DFT results

crystal  symmetry  case  functional  remark  result
CrRh2In  I4/mmm  -  LDA  -  density of states within about 0.4 eV of the Fermi energy 0.912 states/eV per atom; max. atomic spin moment m_s 2.127 μ_B
ZrMn2Zn3  P4/mmm  -3% biaxial strain in the (001) plane, other dimensions held  N12  -  density of states within about 0.4 eV of the Fermi energy 0.788 states/eV per atom; max. atomic spin moment m_s 2.844 μ_B
Sn3WSe8  R-3m  -  r2SCAN+rVV10  doubtful: the average over energy may be far from the value at the Fermi level itself, and can even change the other way  density of states within about 0.4 eV of the Fermi energy 0.415 states/eV per atom
ordered Hf1.5Zr1.5Ru2Ir  P4/mmm  -  rev-vdW-DF2  -  density of states within about 0.4 eV of the Fermi energy 0.607 states/eV per atom
TaMo3S5Te3  P3m1  -  rev-vdW-DF2  -  density of states within about 0.4 eV of the Fermi energy 0.243 states/eV per atom
Y3NiLiCuAl3  P-62c  ε_biax = +1.6% in the (0001) plane  PBEsol  -  density of states within about 0.4 eV of the Fermi energy 0.811 states/eV per atom; total energy per atom referenced to zero strain 2.423 meV/atom; average in-plane stress (tensile positive) 1.292 GPa
In8Sb2AsP3  Pm  -  PBEsol+D3(BJ)  -  density of states within about 0.4 eV of the Fermi energy 0.363 states/eV per atom
SnCdGe2As4  P1  -  BEEF-vdW  -  density of states within about 0.4 eV of the Fermi energy 0.224 states/eV per atom
Ca3TiN3  Cmcm  -  r2SCAN  -  density of states within about 0.4 eV of the Fermi energy 0.200 states/eV per atom
FePt3Pd8  P2/m  -  r2SCAN-L  -  density of states within about 0.4 eV of the Fermi energy 1.227 states/eV per atom; DOS spin polarization near E_F -15.39 %; max. atomic spin moment m_s 3.323 μ_B
Ca3Zn2Ga  P-3m1  ε_biax = -0.5% in the (10-10) plane  PBEsol  -  density of states within about 0.4 eV of the Fermi energy 0.566 states/eV per atom; total energy per atom referenced to zero strain 0.416 meV/atom; average in-plane stress (tensile positive) -0.410 GPa
UAuSb2  P4/nmm  +3% biaxial strain in the (001) plane, other dimensions held  PBEsol  -  density of states within about 0.4 eV of the Fermi energy 1.739 states/eV per atom; average in-plane stress (tensile positive) 5.529 GPa
V2W4C3N3  P3m1  using the Nb2W4C3N3 cell parameters  r2SCAN+D3(BJ)-ATM+SOC  -  density of states within about 0.4 eV of the Fermi energy 0.306 states/eV per atom
Co3GaAl2  I4/mmm  I4/mmm-type order, 56% pairs of dissimilar atoms  r2SCAN  -  density of states within about 0.4 eV of the Fermi energy 0.500 states/eV per atom; energy relative to the ordered P4/mmm structure 0.851 meV/atom
W6Si3C2N  P2  ε_biax = +1% in the (001) plane, all other strains zero  SCAN  -  density of states within about 0.4 eV of the Fermi energy 0.440 states/eV per atom
D0c Pt3Al  -  -  r2SCAN  -  density of states within about 0.4 eV of the Fermi energy 0.488 states/eV per atom
Ti2W3O12  Pbcn  -  WC  -  density of states within about 0.4 eV of the Fermi energy 0.405 states/eV per atom; DOS spin polarization near E_F 40.50 %; max. atomic spin moment m_s 0.482 μ_B
HfW2  P6_3/mmc  -  r2SCAN  -  density of states within about 0.4 eV of the Fermi energy 0.470 states/eV per atom; Hill shear modulus 96.54 GPa; Hill-averaged Young's modulus 254.1 GPa; elastic tensor component C11 379.2 GPa; elastic tensor component C12 159.5 GPa; elastic tensor component C13 157.7 GPa
Mo16AgAu  C2/m  uniaxial [100] strain of +0.8%  HSE12  -  density of states within about 0.4 eV of the Fermi energy 0.595 states/eV per atom
Sr3In2O4Te2  R-3m  at a pressure of 6 GPa  LDA  -  density of states within about 0.4 eV of the Fermi energy 0.273 states/eV per atom
Si4CSn2Ge  P1  -  PBEsol  -  density of states within about 0.4 eV of the Fermi energy 0.292 states/eV per atom; total energy with respect to the Cm configuration with 100% unlike-atom pairs -103.7 meV/atom
Nb10Cr  C2/m  -  HSE06  -  density of states within about 0.4 eV of the Fermi energy 0.958 states/eV per atom
TiAlPt10P2  I4/mmm  -  N12-SX  -  density of states within about 0.4 eV of the Fermi energy 0.306 states/eV per atom
Mn2Co3Si  Cmmm  ε_biax = +3% in the (001) plane, all other strains zero  PBEsol  -  density of states within about 0.4 eV of the Fermi energy 0.685 states/eV per atom; DOS spin polarization near E_F 57.63 %; max. atomic spin moment m_s 3.016 μ_B; total energy per atom referenced to zero strain 29.34 meV/atom; average in-plane stress (tensile positive) 13.29 GPa